DFT results

1. amorphous InGaZnO4, O atom (bonded to 1 In, 1 Ga and 2 Zn; to 2 In, 1 Ga and 1 Zn without the defect; 2.69 Å from the defect) at interstitial H (charge -1; as a hydroxyl; nearest metals Zn at 2.4 Å, Ga at 2.7 Å, In at 2.8 Å, In at 2.9 Å and Zn at 3.3 Å): r2SCAN (remark: such values missed their lab check; a learned potential made the glass; metals trap two of the electrons, and in HSE06 such forms are almost never as stable as charge +1; includes a lasting rearrangement of the glass) C_Q (e²qQ/h) of ¹⁷O -3.04 MHz, η_Q 0.29
2. gas-phase reaction CH3C(O)OH + cyclo[NHSiH2NHSiH2] → CH3C(O)OSiH2NHSiH2NH2, second reactant: a molecular model of a silazane ring of two Si; surface modeled: silicon nitride: PW6B95-D3(BJ)//ωB97X-D3(BJ) (remark: not checked against measurements; a structure keeps a stray imaginary mode) Δ_rH(298 K) -132.4 kJ/mol
3. alpha-quartz SiO2 [P3_221], Ge–C defect pair (Ge_Si–C_O), charge -1, spin 1/2, about C1 symmetry, nucleus: Ge with 3 O at 1.78 Å and 1 C at 1.82 Å, part of the defect, 1.82 Å from the atom with the most spin: PBEsol on HSE06 geometries (remark: the isotropic part lacks core polarization) ⁷³Ge isotropic HF parameter a 30.1 MHz, ⁷³Ge axial hyperfine parameter b (defined by A∥ = a + 2b) -2.00 MHz
4. c-Si, C–Zn defect pair (C_i–Zn_Si), charge -1, spin 1/2, about C2v symmetry, nucleus: Si with 4 Si at 2.33 to 2.36 Å, 3.19 Å from the atom with the most spin, mean of 4 alike: DD-PBE0 on HSE06 geometries (remark: a lower, rearranged state exists) Voronoi spin population of the atom 0.030 electrons
5. vacuum-separated HfO2 (001) slab containing 6 cation planes and constructed from the non-centrosymmetric orthorhombic structure (space group Pca2_1), polar axis along c, uptake of 2 HCl per face per 26 Å² cell, face polarity as cut: LDA on r2SCAN+rVV10 geometries (remark: not checked against measurements; the film left that phase as it relaxed, and what it became depends on the search; rough, as the bare film leaves this phase) reaction energy per HCl taken up by the bare film (negative if exothermic) -1.853 eV
6. C at the Cu(111)/α-Al2O3(0001) coincidence interface with Al-terminated α-Al2O3, minimum-energy site, areal solute density 1/0.72 nm⁻², commensurate 13:4 surface cells, θ = 13.9°, ε(Al2O3) = -4.2%, -4.2%: r2SCAN (remark: an idealized interface, with no sites tried inside the Al2O3) nearest Cu neighbour distance from the C solute 1.87 angstrom, nearest Al neighbour distance from the C solute 2.03 angstrom, q_Bader of the C solute -1.31 e, atomic volume of the C solute (Voronoi) 8.9 Å3
7. short-circuited TiN(111)/Pca2_1-Hf0.5Zr0.5O2(001)/TiN(111) heterostructure with each electrode terminated by its Ti plane, 8 cation planes thick, ordered alloy, rock-salt TiN strained to fit the film, abrupt single-domain model, polarization counted from cubic fluorite, with 1 O added for each outermost cation at its top interface: RPBE on r2SCAN+rVV10 geometries (remark: not checked against measurements; a band edge is near the Fermi level in r2SCAN+rVV10, so carriers may spill into the film) difference in average electron barrier height of the two interfaces (polarization up minus down) -0.35 eV
8. reaction MoO(Cp)* → Mo(Cp)* + O* on Mo(321): rev-vdW-DF2 (remark: this method missed its lab check) E_a from the adsorbed reactant 0.44 eV